HISS gives Na2NiCl5 (space group I4mm) (remark: doubtful: it relaxed to a cell whose proportions differ from the given one's by over 8%) a hole mass (harmonic mean over directions) of 1.633 m_e and a largest spin moment on one atom of 1.015 μB.
SevenNet-l3i5 (machine-learned potential) gives SnAl₅Rh₂Y₆Ge₄ (space group Amm2, orthorhombic) a volume of 20 Å³/atom.